Crystal, Symmetry, Case, Theory, Remark, Effective mass of electrons [m_0], measured
LiLaV2O7, "I-4m2, tetragonal", using the LiLaNb2O7 cell parameters, PBEsol, doubtful: the gap is so narrow that the bands may be inverted, 0.41, -
K5ClBr4, "I4/mmm, tetragonal", -, PBE, -, 0.40, -
SnSi4Ge5, I-4, +1% uniaxial strain along [001], optB86b-vdW, -, 0.26, -
Sr2ZrSnO6, P4/mmm, -, LDA, -, 0.37, -
HfZrTi2O8, "C222, orthorhombic", "(100) in-plane biaxial strain of +2%, no out-of-plane cell relaxation", GLLB-SC, doubtful, 1.17, -
cubic BaTiO3, "Pm-3m, cubic", "(001) in-plane biaxial strain of +1.5%, no out-of-plane cell relaxation", PBEsol, -, 0.58, BaTiO3 (P4mm): electron mass = 6.5 m_e (n-type)
Al4HfTiO10, "Amm2, orthorhombic", -, LDA, -, 3.84, -
In2SSe2, "P3m1, trigonal", -, r²SCAN+D4, -, 0.25, -
RbAlSiO4, "P63, hexagonal", -3% [11-20] uniaxial strain, PBE, -, 0.46, -
CsBiF4, "R-3m, rhombohedral", -, LDA, doubtful, 1.23, -
Sb4S3Se3, P21/m, -0.5% biaxial strain in the (001) plane, r²SCAN+D3(BJ), -, 0.34, -
CaCu2O4, "I41/a, tetragonal", -4.5% (001) biaxial strain, PBEsol, -, 2.29, -
Y2O3, "P-421c, tetragonal", "(110) in-plane biaxial strain of +2.4%, no out-of-plane cell relaxation", TPSS, -, 0.52, -
Ga3AlP4, "Amm2, orthorhombic", at 1.5 GPa, PBEsol, doubtful, 0.42, -
Na2TiCl6, "Fm-3m, cubic", -, PBE, doubtful, 1.79, -
ScGaN2, "R-3m, rhombohedral", -, rev-vdW-DF2, -, 0.52, -
HfTiO4, "Pmn21, orthorhombic", at 2 GPa, PBEsol, doubtful, 1.57, -
CdZn3Te4, P3m1, -, PBE, -, 0.07, -
GaB3N2P2, Pmm2, -, GLLB-SC, -, 0.52, -
CaPbSn2O6, "Pmm2, orthorhombic", -, r2SCAN, -, 0.28, -
In4Ga2P3As3, Cm, -1% biaxial strain in the (001) plane, optB86b-vdW, doubtful: the gap is so narrow that the bands may be inverted, 0.03, -
ZrSi2N4, "Pm, monoclinic", -3.6% [010] uniaxial strain, PBE, "doubtful: the k-points may have missed a band edge, or a crossing of bands", 1.10, -
Ge8S3Se3Te2, "Pm, monoclinic", -, rev-vdW-DF2, -, 0.26, -
K2SnCSiO7, "P21/m, monoclinic", -, PBE, -, 0.68, -